First-principles data

## reaction dmap* → CH3CHCH2N(CH3)CH3* + O* on Al-terminated θ-CuAl2(001), dmap: 1-dimethylamino-2-propoxide
optB88-vdW//rev-vdW-DF2 results
remark: not checked against measurements
ΔE_rxn (species adsorbed separately): -1.41 eV

## zinc blende GaN with In on 8.33% of the cation sites, stress-free, one quasi-random Ga44In4N48 cell
HSE06 on r2SCAN+rVV10 geometries results
remark: this method missed its lab check
computed band gap (counting any defect levels): 2.72 eV

## clean 2×1 reconstruction of Si(001), using a four-dimer slab cell, reaction BH3(g) → BH2* + H* (dissociative adsorption) at the two atoms of one dimer (bare Si and bare Si), slab model with a 1.18 nm² lateral cell
HSE06-D3(BJ)//r2SCAN+rVV10 results
remark: r2SCAN+rVV10 missed its lab check on barriers
transition-state energy relative to the adsorbed state: 0.08 eV
saddle-point energy relative to the separated reactants: -2.06 eV
E_a,rev: 0.02 eV

## freestanding (001) film of orthorhombic TiO2 (brookite, space group Pbca) with a thickness of 6 cation layers, hkl for a 9.2 × 5.4 × 5.1 Å cell, 2 O_ads (peroxo) per 50 Å² cell per side
one-shot HSE06 on r2SCAN+rVV10 orbitals and geometries results
remark: this method missed its lab check; the k-mesh can miss a band edge
bulk-based ionization potential (IP) of the surface with higher E_vac: 8.43 eV
bulk-based ionization potential (IP) of the surface with lower E_vac: 8.35 eV

## C2H4 adsorbed on hydroxylated α-cristobalite SiO2(101) with 4.9 single Si–OH groups per nm², non-dissociative adsorption, θ = 0.61 nm⁻²
HSE06-D3//r2SCAN+rVV10 results
remark: the same calculation in r2SCAN+rVV10 missed its lab check
binding energy to the surface (negative if bound): -0.38 eV

## gaseous ScHEt, name: ethylhydridoscandium
ωB97M-V//ωB97X-D3(BJ) results
remark: not checked against measurements; spin-contaminated
EA_adiab: 0.65 eV

## reaction Mo(C6H6)2* → Mo(cyclo[CCHCHCHCHCH])(C6H6)* + H* on Mo(110) precovered with 4.6 NH per nm², slab area 1.75 × 10⁻¹⁴ cm² per cell
RPBE//rev-vdW-DF2 results
remark: any barrier to entering the layer is left out
transition-state energy referenced to the vapor-phase reactant: 1.43 eV

## clean Y2O3(111) surface of the bixbyite phase, ligand transfer O* + SOCl2 → O-SOCl* + Cl*, which hands Cl to a top Y atom (originally bonded to 5 O), periodic surface cell, 1.94 nm² in area
RPBE//r2SCAN+rVV10 results
remark: not checked against measurements; the ligand ends on another atom
reaction energy from the separated reactants to the product, at the best site found: -2.67 eV

## MnP-type PdSi (Pnma), at the r2SCAN equilibrium geometry, lattice constants ordered b < a < c
DFT (r2SCAN) results
average Fermi velocity: 8.40 ×10⁵ m/s

## (031) twin boundary in monoclinic HfO2
hybrid DFT (HSE06) results
remark: from thin grains and few k-points, so it can be tenths of an eV off
computed band gap: 5.08 eV
highest occupied level vs. bulk VBM: 0.20 eV
lowest empty level referenced to the bulk CBM: -0.42 eV

## gas-phase dissociative electron attachment e⁻ + AlMe2(nBu) → AlMe2 + nBu⁻
r2SCAN-D4//ωB97X-D3(BJ) results
remark: not checked against measurements
0 K thermochemical limit for the reaction: 3.24 eV

## clean NiSi(010) surface (indexed in Pnma with b as the shortest axis), surface Ni atom (bonded to 6 Si, and to Co of the adsorbate; 1.4 Å below the adsorbate-free surface's top heavy atom) beside intact adsorbed CoCp(CO)2, areal coverage of 0.89 per square nanometer
RPBE ΔSCF on r2SCAN+rVV10 geometries results
remark: its lab check passed, but had no case like this; the thin slab distorts; the surface is metastable, as it has a lower form; partly dissociated, with a bond stretched by over 18%; its calibration, in a metal, may not carry over; a bond of the surface opens
Ni 2p3/2 binding energy (referenced to the Fermi level, calibrated to one measured line): 853.41 eV

## InGaZnO4 in the amorphous state, H atom (neighbours Zn at 1.60 Å (which has 3 O), Zn at 1.86 Å (4 O); nearest O at 2.62 and 2.88 Å) at an O vacancy holding one H (charge -1; as H on metal; the missing O was bonded to 1 Ga and 3 Zn; nearest metals Zn at 1.8 Å, Zn at 1.9 Å, Zn at 2.0 Å, Ga at 3.0 Å and In at 3.3 Å)
DFT (r2SCAN) results
remark: such values missed their lab check, which had only other elements; a learned potential made the glass; it may ionize in a larger cell; metals trap two of the electrons, and in HSE06 such forms are almost never as stable as charge +1
²H C_Q: 0.050 MHz
EFG tensor asymmetry: 0.43

## monolayer α-In2Se3 (tetrahedral side up) atop monolayer α-In2Se3 (tetrahedral side down) in the AbBcA BaCcB arrangement, compressed along the stacking direction at 0.5 GPa, stacking written bottom first, anions in caps
rev-vdW-DF2 results
remark: not checked against measurements; a layer's own planes slip at some shifts, so it may keep its form only by symmetry
electrostatic potential jump from the vacuum below to the vacuum above: 37.9 mV
rigid-layer shear mode frequency: 14.5 cm-1
interlayer breathing mode frequency in the rigid-layer approximation: 24.9 cm-1
electrostatic potential offset Δφ of the upper layer relative to the lower (averaged over atomic positions): 38.2 mV

## β-Si3N4 (P6_3/m), B-H pair (B_Si–H_i), charge 0, atom: N with 1 H at 1.01 Å and 2 Si at 1.71 Å, 1.0 Å from the defect
PBEsol ΔSCF on r2SCAN geometries results
remark: such values missed their lab check
N 1s BE shift referenced to the same crystallographic site in the pristine host: -0.06 eV
N 1s core-level binding energy shift relative to the average over N sites in the perfect crystal: -0.35 eV

## In2O3 in the amorphous state, O atom (bonded to 4 In; 3.36 Å from the defect) at interstitial H (charge +1; as a hydroxyl; nearest metals In at 2.5 Å, In at 2.6 Å, In at 2.7 Å, In at 2.8 Å and In at 3.0 Å)
HSE06 on r2SCAN geometries results
remark: such values missed their lab check; a learned potential made the glass
¹⁷O NMR quadrupolar coupling parameter C_Q: -3.80 MHz

## clean W(110), reaction BuCN → C5H8N* + H* (by C-H scission; BuCN = pentanenitrile), 1.13 nm² of surface per supercell
RPBE//r2SCAN+rVV10 results
remark: not checked against measurements
adsorbed-product state energy with respect to the isolated reactants: -2.04 eV

## the gas-phase reaction Bi(OiPr)3 → BiH(OiPr)2 + Me2CO
PBE0-D3(BJ) results
remark: not checked against measurements
ΔH(298 K) of reaction: 94.7 kJ mol⁻¹
entropy of reaction, ΔS_rxn (T = 298 K, P = 1 bar): 202 J/(mol K)

## gas-phase reaction RhCp(CO)(PMe3) → RhCp(PMe3) + CO
a collision-limit estimate on PBE0-D3(BJ) results
remark: not checked against measurements; a ground state's spin is unsure
log10 of an upper bound on the high-pressure rate constant in s⁻¹ at 200 °C: -9.7
log10 of an upper bound on the high-pressure rate constant in s⁻¹ at 300 °C: -4.8
log10 of an upper bound on the high-pressure rate constant in s⁻¹ at 400 °C: -1.3

## a-Al2O3 slab with 7.2 surface OH per nm², tricarbonyl(trimethylenemethane)ruthenium adsorbed on a full inhibitor layer of aniline (bound by aniline + OH* → C6H6N* + H2O; 4.5 per nm²), less one molecule per cell,, at a gas pressure of 10 Pa, in a 1.11 nm² simulation cell
transition-state theory on r2SCAN+rVV10 results
remark: not checked against measurements; one patch of a glass that a learned potential made; the slab has a lower form; with estimated vibrations
log10 θ_eq of the intact molecule at 250 °C, neglecting reactions: -9.4

## amorphous In-Ga-O with In:Ga = 3:1, O atom (bonded to 4 In; 3.97 Å from the defect) at interstitial H (charge -1; as H on metal; nearest metals Ga at 1.5 Å, In at 2.3 Å, In at 2.5 Å, In at 3.3 Å and Ga at 3.4 Å)
HSE06 on r2SCAN geometries results
remark: such values missed their lab check; a learned potential made the glass; usually not the lowest form at this charge; includes a lasting rearrangement of the glass
¹⁷O NMR quadrupolar coupling parameter C_Q: -1.58 MHz

## Hf–Re pair (neutral atoms, isolated), lowest electronic state found, head-on collision, vs. center-of-mass energy
scalar-relativistic PBE0 results
remark: not checked against measurements
classical turning point at 300 eV: 0.972 Å
classical turning point at 1000 eV: 0.753 Å
classical turning point at 3000 eV: 0.575 Å

## the reaction CH3Br* → CH3* + Br* on Al-terminated Al3Ti(110)
harmonic transition-state theory on RPBE//rev-vdW-DF2 results
log10 k_f(200 °C) in s⁻¹: 4.7
log10 k_f(300 °C) in s⁻¹: 6.1
log10 k_f(400 °C) in s⁻¹: 7.0
log₁₀(k_−1/s⁻¹), reverse step, per site with θ = 1 for each reacting adsorbate, T = 300 °C: -6.0
log10 of the fraction of gas-phase collisions with the surface that lead to reaction at 300 °C: -9.1

## gas-phase dissociative electron attachment e⁻ + HfCp(OH)3 → HfCp(OH)2 + OH⁻
PBE0-D3(BJ)//ωB97X-D3(BJ) results
remark: not checked against measurements
0 K thermochemical limit for the reaction: 3.61 eV